{"formula": "Mg₃Sc₂La₃", "sg": "Immm", "xc": "r²SCAN", "orbital-resolved DOS at EF for La 5d (eV⁻¹ per La atom)": 1.43, "orbital-resolved DOS at EF for La 4f (eV⁻¹ per La atom)": 0.14, "orbital-resolved DOS at EF for Sc 3d (eV⁻¹ per Sc atom)": 1.17}
{"formula": "Sn₄Rh₂Sm", "sg": "Pnma", "xc": "r²SCAN", "orbital-resolved DOS at EF for Sm 5d (eV⁻¹ per Sm atom)": 0.39, "orbital-resolved DOS at EF for Rh 4d (eV⁻¹ per Rh atom)": 0.29, "orbital-resolved DOS at EF for Sn 5s (eV⁻¹ per Sn atom)": 0.052, "orbital-resolved DOS at EF for Sn 5p (eV⁻¹ per Sn atom)": 0.18}
{"formula": "Ti₄Hf₂N₃S₃", "sg": "C2/c", "xc": "r²SCAN", "orbital-resolved DOS at EF for Hf 5d (eV⁻¹ per Hf atom)": 0.37, "orbital-resolved DOS at EF for Ti 3d (eV⁻¹ per Ti atom)": 0.92, "orbital-resolved DOS at EF for N 2p (eV⁻¹ per N atom)": 0.060, "orbital-resolved DOS at EF for S 3p (eV⁻¹ per S atom)": 0.088}
{"formula": "Sn₂La₆CO", "sg": "Fm3̄m", "xc": "r²SCAN", "orbital-resolved DOS at EF for La 5d (eV⁻¹ per La atom)": 0.69, "orbital-resolved DOS at EF for La 4f (eV⁻¹ per La atom)": 0.11, "orbital-resolved DOS at EF for Sn 5s (eV⁻¹ per Sn atom)": 0.013, "orbital-resolved DOS at EF for Sn 5p (eV⁻¹ per Sn atom)": 0.24, "orbital-resolved DOS at EF for C 2p (eV⁻¹ per C atom)": 0.060, "orbital-resolved DOS at EF for O 2p (eV⁻¹ per O atom)": 0.036}
{"formula": "Ca4Ag2Au5", "sg": "P2/m", "xc": "r²SCAN", "orbital-resolved DOS at EF for Ca 3d (eV⁻¹ per Ca atom)": 0.30, "orbital-resolved DOS at EF for Ag 4d (eV⁻¹ per Ag atom)": 0.033, "orbital-resolved DOS at EF for Au 5d (eV⁻¹ per Au atom)": 0.041}
{"formula": "RhCoMn₆", "sg": "P4/mmm", "xc": "r²SCAN", "orbital-resolved DOS at EF for Mn 3d (eV⁻¹ per Mn atom)": 0.40, "orbital-resolved DOS at EF for Co 3d (eV⁻¹ per Co atom)": 0.46, "orbital-resolved DOS at EF for Rh 4d (eV⁻¹ per Rh atom)": 0.23}
{"formula": "CuK₂Te₂", "sg": "C2/m", "xc": "r²SCAN+rVV10", "orbital-resolved DOS at EF for Cu 3d (eV⁻¹ per Cu atom)": 0.21, "orbital-resolved DOS at EF for Te 5s (eV⁻¹ per Te atom)": 0.011, "orbital-resolved DOS at EF for Te 5p (eV⁻¹ per Te atom)": 0.54}
{"formula": "Au9InSn2", "sg": "P-1", "xc": "r²SCAN", "orbital-resolved DOS at EF for Au 5d (eV⁻¹ per Au atom)": 0.081, "orbital-resolved DOS at EF for In 5s (eV⁻¹ per In atom)": 0.13, "orbital-resolved DOS at EF for In 5p (eV⁻¹ per In atom)": 0.36, "orbital-resolved DOS at EF for Sn 5s (eV⁻¹ per Sn atom)": 0.098, "orbital-resolved DOS at EF for Sn 5p (eV⁻¹ per Sn atom)": 0.42}
{"formula": "Mo₆BaTe₆", "sg": "P6̄", "xc": "r²SCAN+rVV10", "orbital-resolved DOS at EF for Ba 5d (eV⁻¹ per Ba atom)": 0.15, "orbital-resolved DOS at EF for Mo 4d (eV⁻¹ per Mo atom)": 0.24, "orbital-resolved DOS at EF for Te 5s (eV⁻¹ per Te atom)": 0.001, "orbital-resolved DOS at EF for Te 5p (eV⁻¹ per Te atom)": 0.046}
{"formula": "Pd3Hg", "sg": "I4/mmm", "xc": "r²SCAN", "orbital-resolved DOS at EF for Pd 4d (eV⁻¹ per Pd atom)": 0.59, "orbital-resolved DOS at EF for Hg 5d (eV⁻¹ per Hg atom)": 0.016}
{"formula": "GaPtZrMg", "sg": "F4̄3m", "xc": "r²SCAN", "orbital-resolved DOS at EF for Zr 4d (eV⁻¹ per Zr atom)": 0.56, "orbital-resolved DOS at EF for Pt 5d (eV⁻¹ per Pt atom)": 0.28, "orbital-resolved DOS at EF for Ga 4s (eV⁻¹ per Ga atom)": 0.050, "orbital-resolved DOS at EF for Ga 4p (eV⁻¹ per Ga atom)": 0.33}
{"formula": "Ga₂Cu₅Ir", "sg": "Pbam", "xc": "r²SCAN", "orbital-resolved DOS at EF for Ir 5d (eV⁻¹ per Ir atom)": 0.57, "orbital-resolved DOS at EF for Cu 3d (eV⁻¹ per Cu atom)": 0.12, "orbital-resolved DOS at EF for Ga 4s (eV⁻¹ per Ga atom)": 0.043, "orbital-resolved DOS at EF for Ga 4p (eV⁻¹ per Ga atom)": 0.42}